crystal  case  theory  remark  result
a-InGaZnO4 (low density, 5.53 g/cc)  Zn atom (bonded to 5 O and 1 H; to 5 O without the defect; 2.04 Å from the defect) at interstitial H (charge -1; as H on metal; nearest metals Zn at 1.6 Å, Zn at 2.0 Å, Zn at 2.6 Å, Ga at 3.1 Å and Ga at 3.2 Å)  LAK on r2SCAN geometries  such values missed their lab check; a learned potential made the glass; usually not the lowest form at this charge  quadrupole coupling C_Q of ⁶⁷Zn 16.0 MHz
amorphous indium zinc oxide with an atomic In:Zn ratio of 1:5  Zn atom (bonded to 4 O at 1.92 to 2.13 Å) (the lower in coupling of 2 such), defect-free, quenched sample 2  LAK on r2SCAN geometries  such values missed their lab check; a learned potential made the glass  quadrupole coupling C_Q of ⁶⁷Zn -19.1 MHz
amorphous indium zinc oxide with an atomic In:Zn ratio of 1:3  Zn atom (bonded to 5 O at 2.01 to 2.15 Å) (the higher in coupling of 2 such), defect-free, quenched sample 2  r2SCAN meta-GGA  such values missed their lab check; a learned potential made the glass  quadrupole coupling C_Q of ⁶⁷Zn 26.9 MHz; field-gradient asymmetry η 0.13
In-Ga-Zn oxide (amorphous, 2:2:1 metal atomic ratio)  Zn atom (bonded to 5 O; 3.27 Å from the defect) at interstitial H (charge -1; as a hydroxyl; nearest metals Zn at 2.5 Å, In at 2.7 Å, Zn at 2.7 Å, In at 3.0 Å and Ga at 3.1 Å)  HSE06 on r2SCAN geometries  such values missed their lab check; a learned potential made the glass; metals trap two of the electrons, and in HSE06 such forms are almost never as stable as charge +1; the sign means little, as η is near 1  quadrupole coupling C_Q of ⁶⁷Zn 19.1 MHz
In-Ga-Zn oxide (amorphous, 1:1:4 metal atomic ratio)  Zn atom (bonded to 4 O; 3.17 Å from the defect) at an O vacancy holding one H (charge -1; as H on metal; the missing O was bonded to 4 Zn; nearest metals Zn at 1.1 Å, Zn at 1.6 Å, Zn at 2.2 Å, Zn at 3.2 Å and Zn at 3.3 Å)  LAK on r2SCAN geometries  such values missed their lab check; a learned potential made the glass; metals trap two of the electrons, and in HSE06 such forms are almost never as stable as charge +1; includes a lasting rearrangement of the glass  quadrupole coupling C_Q of ⁶⁷Zn 36.2 MHz
amorphous indium zinc oxide with an atomic In:Zn ratio of 1:2  Zn atom (bonded to 5 O; to 4 O without the defect; 2.74 Å from the defect) at interstitial H (charge -1; as a hydroxyl; nearest metals Zn at 2.3 Å, Zn at 2.6 Å, Zn at 2.6 Å, Zn at 2.6 Å and Zn at 2.7 Å)  r2SCAN meta-GGA  such values missed their lab check; a learned potential made the glass; it may ionize in a larger cell; metals trap two of the electrons, and in HSE06 such forms are almost never as stable as charge +1  quadrupole coupling C_Q of ⁶⁷Zn 20.6 MHz; field-gradient asymmetry η 0.13
amorphous In-Ga-Zn oxide (In:Ga:Zn = 1:1:2)  Zn atom (bonded to 4 O; 2.87 Å from the defect) at an O vacancy holding one H (charge -1; as H on metal; the missing O was bonded to 1 In and 2 Zn; nearest metals Zn at 1.9 Å, Zn at 2.3 Å, Zn at 2.9 Å, In at 2.9 Å and Zn at 3.3 Å)  LAK on r2SCAN geometries  such values missed their lab check; a learned potential made the glass; it may ionize in a larger cell; metals trap two of the electrons, and in HSE06 such forms are almost never as stable as charge +1; includes a lasting rearrangement of the glass  quadrupole coupling C_Q of ⁶⁷Zn -11.9 MHz
amorphous In-Ga-Zn oxide (In:Ga:Zn = 2:1:2)  Zn atom (bonded to 4 O; to 5 O without the defect; 3.08 Å from the defect) at an O vacancy (charge +2; the missing O was bonded to 2 Ga and 1 Zn; nearest metals Zn at 2.1 Å, Ga at 2.3 Å, Ga at 2.8 Å, Zn at 3.1 Å and In at 3.1 Å)  LAK on r2SCAN geometries  such values missed their lab check; a learned potential made the glass; the sign means little, as η is near 1  quadrupole coupling C_Q of ⁶⁷Zn 26.4 MHz
In-Ga-Zn oxide (amorphous, 5:1:3 metal atomic ratio)  Zn atom (bonded to 4 O at 1.90 to 2.10 Å), defect-free, quenched sample 3  HSE06 on r2SCAN geometries  such values missed their lab check; a learned potential made the glass  quadrupole coupling C_Q of ⁶⁷Zn 25.0 MHz
In-Ga-Zn oxide (amorphous, 2:1:1 metal atomic ratio)  Zn atom (bonded to 4 O; 3.88 Å from the defect) at an O vacancy holding one H (charge -1; as H on metal; the missing O was bonded to 2 In and 1 Ga; nearest metals Ga at 1.5 Å, In at 1.7 Å, In at 2.3 Å, Ga at 3.8 Å and In at 3.9 Å)  LAK on r2SCAN geometries  such values missed their lab check; a learned potential made the glass; metals trap two of the electrons, and in HSE06 such forms are almost never as stable as charge +1  quadrupole coupling C_Q of ⁶⁷Zn 15.3 MHz
amorphous gallium zinc oxide with an atomic Ga:Zn ratio of 2:1  Zn atom (bonded to 3 O and 1 H; to 4 O without the defect; 1.69 Å from the defect) at an O vacancy holding one H (charge -1; as H on metal; the missing O was bonded to 2 Ga and 1 Zn; nearest metals Ga at 1.3 Å, Ga at 2.0 Å, Zn at 2.1 Å, Ga at 3.1 Å and Ga at 3.3 Å)  LAK on r2SCAN geometries  such values missed their lab check; a learned potential made the glass; metals trap two of the electrons, and in HSE06 such forms are almost never as stable as charge +1; the sign means little, as η is near 1  quadrupole coupling C_Q of ⁶⁷Zn -27.2 MHz
In-Ga-Zn oxide (amorphous, 1:3:6 metal atomic ratio)  Zn atom (bonded to 4 O at 1.93 to 1.99 Å), defect-free, quenched sample 2  r2SCAN with semicore states  such values missed their lab check; a learned potential made the glass  quadrupole coupling C_Q of ⁶⁷Zn 17.7 MHz
amorphous gallium zinc oxide with an atomic Ga:Zn ratio of 1:2  Zn atom (bonded to 4 O at 1.94 to 2.02 Å) (the highest in coupling of 3 such), defect-free, quenched sample 2  LAK on r2SCAN geometries  such values missed their lab check; a learned potential made the glass  quadrupole coupling C_Q of ⁶⁷Zn 20.6 MHz
In-Ga-Zn oxide (amorphous, 1:3:2 metal atomic ratio)  Zn atom (neighbours O at 1.84, 1.86 and 2.16 Å; nearest metal Ga at 2.82 Å; 2.75 Å from the defect) at an O vacancy (charge +2; the missing O was bonded to 2 In and 2 Zn; nearest metals In at 2.0 Å, In at 2.2 Å, Zn at 2.7 Å, Zn at 3.2 Å and Zn at 3.7 Å)  r2SCAN meta-GGA  such values missed their lab check; a learned potential made the glass  quadrupole coupling C_Q of ⁶⁷Zn -50.1 MHz; field-gradient asymmetry η 0.59
amorphous Ga-Zn oxide (Ga:Zn = 5:1)  Zn atom (bonded to 4 O at 1.92 to 2.08 Å) (the lower in coupling of 2 such), defect-free, quenched sample 2  r2SCAN meta-GGA  such values missed their lab check; a learned potential made the glass  quadrupole coupling C_Q of ⁶⁷Zn -14.2 MHz; field-gradient asymmetry η 0.85
In-Ga-Zn oxide (amorphous, 4:2:3 metal atomic ratio)  Zn atom (bonded to 4 O; 4.00 Å from the defect) at an O vacancy holding one H (charge -1; as H on metal; the missing O was bonded to 3 In and 1 Zn; nearest metals In at 1.9 Å, In at 2.2 Å, In at 2.2 Å, In at 2.4 Å and Zn at 2.9 Å)  HSE06 on r2SCAN geometries  such values missed their lab check; a learned potential made the glass; it may ionize in a larger cell; metals trap two of the electrons, and in HSE06 such forms are almost never as stable as charge +1; the sign means little, as η is near 1  quadrupole coupling C_Q of ⁶⁷Zn -18.7 MHz
amorphous gallium zinc oxide with an atomic Ga:Zn ratio of 1:1  Zn atom (with a share of the trapped electrons; neighbours O at 1.99, 2.02 and 2.02 Å; nearest metal Ga at 2.62 Å; 1.97 Å from the defect) at an O vacancy holding one H (charge -1; as H on metal; the missing O was bonded to 1 Ga and 3 Zn; nearest metals Ga at 1.5 Å, Zn at 1.7 Å, Zn at 1.8 Å, Zn at 2.0 Å and Ga at 3.3 Å)  HSE06 on r2SCAN geometries  such values missed their lab check; a learned potential made the glass; metals trap two of the electrons, and in HSE06 such forms are almost never as stable as charge +1  quadrupole coupling C_Q of ⁶⁷Zn 20.9 MHz; field-gradient asymmetry η 0.48
In-Ga-Zn oxide (amorphous, 1:2:1 metal atomic ratio)  Zn atom (neighbours O at 1.91, 1.94 and 2.00 Å; H at 1.71 Å; nearest metal Ga at 2.86 Å; 1.71 Å from the defect) at an O vacancy holding two H (charge +2; as one H on metal and a hydroxyl; the missing O was bonded to 1 Ga and 3 Zn; nearest metals Zn at 1.8 Å, Zn at 1.9 Å, Zn at 2.1 Å, Ga at 2.4 Å and In at 3.4 Å)  HSE06 on r2SCAN geometries  such values missed their lab check; a learned potential made the glass  quadrupole coupling C_Q of ⁶⁷Zn -17.6 MHz; field-gradient asymmetry η 0.78
In-Ga-Zn oxide (amorphous, 4:1:1 metal atomic ratio)  Zn atom (bonded to 4 O at 1.96 to 2.08 Å), defect-free, quenched sample 3  HSE06 on r2SCAN geometries  such values missed their lab check; a learned potential made the glass; the sign means little, as η is near 1  quadrupole coupling C_Q of ⁶⁷Zn 13.0 MHz
In-Ga-Zn oxide (amorphous, 3:1:2 metal atomic ratio)  Zn atom (bonded to 5 O at 1.94 to 2.29 Å), defect-free, quenched sample 2  HSE06 on r2SCAN geometries  such values missed their lab check; a learned potential made the glass  quadrupole coupling C_Q of ⁶⁷Zn 26.6 MHz